A neutral Ga-on-Ni antisite (site 2 of 3) in tetragonal lanthanum nickel gallium silicide (La$_{2}$Ni$_{4}$GaSi$_{3}$) (P$\bar{4}$m2, no. 115) (30-atom cell) was studied in r2SCAN, where its mean outward displacement of first-shell atoms from the defect site equals 0.130 Å and its maximum change in position of a host atom equals 0.138 Å. A neutral C-on-N antisite (site 1 of 2) in trigonal Zr$_{8}$Ge$_{2}$C$_{3}$N$_{3}$ (P$\bar{3}$m1, no. 164) (48-atom cell) was studied in r2SCAN, where its mean outward displacement of first-shell atoms from the defect site equals -0.019 Å and its maximum change in position of a host atom equals 0.030 Å. Within r2SCAN, a neutral Ru-on-Li antisite (8-fold site) in rhombohedral lithium ruthenium hydride (Li$_{4}$RuH$_{6}$) (R$\bar{3}$c, no. 167) (44-atom cell) is found to have a mean outward displacement of first-shell atoms from the defect site of -0.060 Å and a maximum change in position of a host atom of 0.286 Å. Within PBEsol, the neutral Mg vacancy in orthorhombic magnesium yttrium sulfide (MgY$_{2}$S$_{4}$) (Cmc2$_{1}$, no. 36) (28-atom cell) is found to have a mean outward displacement of first-shell atoms from the defect site of 0.051 Å and a maximum change in position of a host atom of 0.128 Å.